Simulation summary

Formula	Symmetry	System	Method	Result
Ru2PtCuAl2	#65	(100) facet, 8.3 Å slab	HISS+SOC	work function φ 4.78 eV
Pd2ZnIn	Fm-3m	neutral Zn vacancy, 32-atom cell	MS-PBEl	electronic density of states near the Fermi level (within about 0.4 eV) 0.387 states/eV per atom
Ca2Co2GeN	#71	-	mBEEF	theoretical Eg 0.00 eV
CsCaMnCl6	#5	-	N12	maximum local spin moment 3.585 Bohr magnetons